compound & space group & case & functional & remark & result \\
\hline
gas-phase unimolecular decomposition of the SiH$_{2}$(NCO) cation to SiH(NCO) + H⁺ & - & - & ωB97M-V//ωB97X-D3(BJ) & not checked against measurements & ΔE$_{diss}$(0 K) 8.41 eV \\
lone Li adatom on a suspended 1T-PtSe$_{2}$ sheet, one layer thick, with a single Pt vacancy & - & - & r2SCAN+rVV10 & this method missed its lab check & E$_{TS}$ − E$_{free}$ atom for penetration through the sheet -1.99 eV; energy of the penetration transition state referenced to bulk Li -0.37 eV; energy change from an adatom on the pristine sheet to the transition state for crossing the sheet 0.10 eV \\
Co(CO)⁺ + NO + 2e⁻ channel in electron ionization of gas-phase Co(CO)(NO) & - & - & CCSD(T)//ωB97X-D3(BJ) & not checked against measurements; a large triples correction & 0 K thermochemical threshold energy 9.01 eV \\
interstitial H near the a-HfO$_{2}$/a-Al$_{2}$O$_{3}$ interface & - & d = 4.5 Å from interface 2 into a-HfO$_{2}$, bonding: 1 O (q = +1), 2 Hf (q = -1) & HSE06 hybrid DFT & one site in one model & integrated spin density in charge state +1 0.00 Bohr magnetons; length of the shortest bond formed by the H atom, with O, charge state +1 0.999 Å; partial charge of the hydrogen atom from intrinsic atomic orbitals, charge state +1 0.37 e \\
gas-phase ion-pair formation e⁻ + AlPhCl → AlCl⁻ + Ph⁺ + e⁻ & - & - & B2GP-PLYP-D3(BJ)//ωB97X-D3(BJ) & not checked against measurements & 0 K thermochemical threshold energy 10.06 eV \\
gaseous GaMe(NHMe) & - & name: methyl(methylamido)gallium & binary-encounter-Bethe (BEB) theory on Hartree-Fock orbitals with an ωB97M-V threshold & not checked against measurements & maximum of the total ionization cross section σ$_{ion}$(E) for electron collisions 11.4 Å²; energy of the electron-impact ionisation cross-section maximum 74 eV \\
decomposition of chemisorbed or physisorbed CH$_{3}$CN to surface-bound CH$_{2}$CN and H on N/Ti-terminated TiN(100) & - & - & rev-vdW-DF2 & - & d$_{TS}$(C-H), breaking bond 1.53 Å; abs(ν$_{imag}$) at the TS, rigid slab 1060 cm^-1; net Bader charge of the adsorbate at the transition state -0.23 e; zero-point vibrational energy correction to the forward reaction barrier -0.16 eV \\
gaseous CH2FCN⁺ & - & doublet, cation of: fluoroacetonitrile & ωB97X-D3(BJ) & - & charge on the F atom from Hirshfeld population analysis (HPA) 0.03 e; net Hirshfeld charge on the CH$_{2}$ fragment 0.52 e; Hirshfeld charge q of the C atom without C–H bonds 0.30 e; charge on the N atom from Hirshfeld population analysis (HPA) 0.15 e; Hirshfeld spin population on the F atom 0.06; integrated spin density on the CH$_{2}$ fragment (Hirshfeld partitioning) 0.23 \\
4-layer stack of InSe in AbbA BccB AbbA BccB stacking & - & registry given bottom first, anions in caps & optB86b-vdW & not checked against measurements & lattice constant (fixed at the monolayer value) 4.022 Å; interlayer binding energy per interface 18.83 meV/Å^2; change in electrostatic potential from the bottom vacuum to the top vacuum -8.3 mV; vertical 2D polarization (up is positive) -0.073 pC/m \\
Ge-doped monoclinic Hf$_{0.5}$Zr$_{0.5}$O$_{2}$ (P21/c) with 3.12% of cation sites doped and uncompensated O vacancies on 3.12% of O sites & - & zero external stress, random alloy modelled by one Zr$_{16}$Hf$_{15}$GeO$_{62}$ SQS & r2SCAN+rVV10 & - & β angle 99.3 °; cell volume divided by the number of cation sites 34.72 Å3 \\
surface reaction CH$_{2}$C_ads → CH$_{2}$_ads + C$_{ads}$ over Ir(211) & - & - & RPBE//rev-vdW-DF2 & - & intrinsic activation energy of the surface step, from the adsorbed reactant 1.78 eV \\
C$_{2}$H$_{2}$* + O* → CHC* + OH* on W(110) & - & - & rev-vdW-DF2 & not checked against measurements & ΔE$_{r}$ (each adsorbed species calculated separately) 1.28 eV \\
free-standing (011) slab of polar orthorhombic (Pca21) Hf$_{0.5}$Zr$_{0.5}$O$_{2}$ with 8 cation layers & - & polar c axis, alternating Hf/Zr planes, 3 × (O → 2 F) per 37 Å² surface cell on each side & r2SCAN+rVV10 & not checked against measurements & ECoN in cation layer 7 (numbered from the positive face of the polarization) 6.9; ECoN in cation layer 8 (numbered from the positive face of the polarization) 5.8 \\
the first intermediate in the aqueous cleavage of the Si-N bond of SiH(NH2)2-NHSiH3 (a cluster model of hydrogen-rich nitride or polysilazane) by HF & - & 3 further explicit waters, etchant at 1 mol/L, associative path; at this point: adduct & ωB97M-V/SMD//B3LYP-D4 & - & Wiberg index of the scissile Si–N bond to the leaving group 0.77; intrinsic atomic orbital (IAO) charge on the Si center 1.56 e; IAO atomic charge on the departing N atom -1.19 e; Si-F WBO (newly formed bond) 0.46 \\
Si(100)-(2×1), with one H on each dimer atom & - & reaction Si-H* + SiMe3(NMe2) → Si-SiMe3* + HNMe2 (SiMe3(NMe2) = (dimethylamino)trimethylsilane), 1.18 nm² cell & r2SCAN+rVV10 & - & length of the new Si-Si bond in the product 2.37 Å \\
gas-phase dissociation tBu⁻ → CMe2 + CH3⁻ & - & parent molecule: tert-butyl radical & ωB97M-V//ωB97X-D3(BJ) & not checked against measurements; a ground state's spin is unsure; the ion is at best metastable & ΔE$_{diss}$(0 K) 3.75 eV \\
2H-tungsten(IV) selenide & - & tungsten-site palladium & DD-RSH-CAM & less sure for a partly filled d or f shell; a charge may not be stable & (-1/-2) level relative to the valence band maximum 1.40 eV; (-1/-2) level's depth below the conduction band minimum 0.11 eV \\
In-Ga-Zn oxide (amorphous, 10:1:1 metal atomic ratio) & - & In atom (bonded to 6 O at 2.08 to 2.30 Å), undefected host, quenched structure no. 2 & HSE06 on r2SCAN geometries & such values missed their lab check, which had only other elements; a learned potential made the glass & ¹¹⁵In quadrupolar coupling constant C_Q -232 MHz \\
Si adatom on Si-terminated fluorite NiSi2(111) & - & bulk-truncated surface, most stable termination & RPBE + transition-state theory with r2SCAN vibrations & the same calculation in r2SCAN missed its lab check on pure metals' adatoms; this ideal face wouldn't be stable in equilibrium & log10 of the single-defect diffusivity in cm² s⁻¹ at 300 °C -10.5 \\
monoclinic HfO2 & P21/c & Al on Hf's site, charge -1, atom: O with 1 Al at 2.07 Å and 3 Hf at 2.13 to 2.27 Å, 2.1 Å from the defect & r2SCAN meta-GGA & - & ground-state partial charge on oxygen from Bader analysis -1.43 e; change in O Bader charge relative to the perfect crystal -0.08 e \\
near-interface carbon interstitial in SiO$_{2}$/4H-SiC(11-20) & - & 0.9 Å into the 4H-SiC from interface 1, bonded to 1 C + 2 Si at charge +2, bonded to 1 C + 3 Si at charge -2, Fermi level at the VBM of 4H-SiC, against graphite & HISS & one site in one model; a lower state of another sort isn't counted; not checked against measurements & defect formation energy in charge state -1 7.10 eV \\
gaseous AuO & - & name: gold monoxide & binary-encounter-Bethe (BEB) theory on Hartree-Fock orbitals with an ωB97M-V threshold & not checked against measurements; Hartree-Fock's electronic state may differ from DFT's & k$_{iz}$ (Maxwellian, T$_{e}$ = 2 eV) 1.4e-16 m³/s; k$_{iz}$ (Maxwellian, T$_{e}$ = 3 eV) 1.2e-15 m³/s; k$_{iz}$ (Maxwellian, T$_{e}$ = 5 eV) 8.5e-15 m³/s; k$_{iz}$ (Maxwellian, T$_{e}$ = 10 eV) 4.6e-14 m³/s \\
pristine Ru(0001) & - & reaction Hf(NEtMe)4 → C12H31HfN4* + H* (by C-H scission; Hf(NEtMe)4 = tetrakis(ethylmethylamido)hafnium) at a full inhibitor layer of aniline (bound by aniline → C6H6N* + ½ H2; 1.9 per nm²), less one molecule per cell,, 10 Pa gas pressure, 1.57 nm² cell & transition-state theory on r2SCAN+rVV10 & not checked against measurements; assumes that the H is carried off; with estimated vibrations & log10 of the site-normalised net rate (s⁻¹) at 150 °C, parallel reactions not considered 4.1; log10 of the site-normalised net rate (s⁻¹) at 250 °C, parallel reactions not considered 4.1; log10 of the site-normalised net rate (s⁻¹) at 350 °C, parallel reactions not considered 4.0 \\
TiAl & P4/mmm & B trapped at a vacancy of Al, B next to 8 Ti and 4 Al & r2SCAN meta-GGA & run without spin, though r2SCAN would give the crystal moments & net Bader charge of boron -1.55 e; boron atomic volume V from Bader partitioning 17.7 Å3 \\
4H-SiC & P63mc & As on Si's site next to interstitial H, 4H polytype, charge +1, spin 1/2, on the quasi-cubic site of Si, about Cs symmetry, nucleus: As with 3 C at 1.92 Å, part of the defect and with the most spin & DD-PBE0 on HSE06 geometries & this charge is never the stable one & arsenic-75 quadrupolar coupling constant C$_{Q}$ 9.11 MHz; Voronoi atomic spin population ρ 0.359 electrons \\
pristine Cu(111) & - & reaction C8H17S* → C8H17* + S* at a full inhibitor layer of 1-octanethiol (bound by OctSH → C8H17S* + ½ H2; 6.1 per nm²), 1.48 nm² supercell & r2SCAN+rVV10 & - & Bader atomic charge of the Cu atom taking part in the reaction, at the transition state 0.32 e; Bader atomic charge of the C atom taking part in the reaction, at the transition state -0.16 e; Bader atomic charge of the S atom taking part in the reaction, at the transition state -0.60 e \\
MoOCl$_{4}$* + SiCl$_{3}$* -> MoOCl$_{3}$* + SiCl$_{4}$* on Si-terminated Mo$_{3}$Si (110) & - & - & optB88-vdW//rev-vdW-DF2 & this method puts whole depositions too far uphill & ΔE$_{r}$ (each adsorbed species calculated separately) 0.75 eV \\
pristine Mo(110) & - & reaction [C4H9O3P]H* + HfCl4 → [C4H9O3P]HfCl3* + HCl at a full inhibitor layer of butylphosphonic acid (bound by BuPO3H2 → PC4H10O3* + ½ H2; 5.9 per nm²), less one molecule per cell,, 1.54 nm² supercell & optB88-vdW//r2SCAN+rVV10 & not checked against measurements; a higher saddle may lie on the way; a lower path may exist; the reference layer relaxed to a lower form & saddle-point energy relative to the isolated reactants 1.88 eV; activation barrier from the adsorbed state 2.41 eV \\
2H-WS2 & P63/mmc & interstitial Al & DD-RSH-CAM & a lower state may be missing; a further charge may be stable; this method missed its lab check & highest stable charge state 2 e; minimum stable charge q$_{min}$ 0.00 e \\
cubic IrAl & Pm-3m & randomly located oxygen interstitial defects (O_i), concentration of 2.8 per 100 host sites & DFT (PBEsol) & - & root-mean-square displacement of atoms from their ideal lattice positions 0.13 Å; largest principal strain against the perfect crystal at equal volume (in any cell, uncertain by up to 2 points) 1.9 %; mean coordination number (CN) of an interstitial with Al atoms 2.1; mean coordination number (CN) of an interstitial with Ir atoms 2 \\
Cl-atom loss on electron ionization of gaseous RuCl2(CO)3 (products: RuCl(CO)3⁺ + Cl + 2 e⁻) & - & - & B2GP-PLYP-D3(BJ)//ωB97X-D3(BJ) & not checked against measurements & 0 K thermochemical threshold energy 11.06 eV \\
first intermediate in the aqueous cleavage of the Si-O bond of Si(OH)3-OSiF3 (a cluster model of SiO2) by water (helped by H3PO4) & - & 3 further explicit waters, etchant at 1 mol/L, associative path; at this point: adduct & ωB97M-V/SMD//B3LYP-D4 & - & Wiberg index of the scissile Si–O bond to the leaving group 0.55; intrinsic atomic orbital (IAO) charge on the Si center 1.90 e; IAO atomic charge on the departing O atom -1.03 e \\